Simulation summary

gaseous GaCl2(dmp)⁺, doublet, cation of: dichloro(3-dimethylaminopropyl)gallium | ωB97X-D3(BJ) | Cl-Ga-Cl angle 128 degrees | smallest Cl-Ga-N angle 111 degrees | largest Cl-Ga-N angle 113 degrees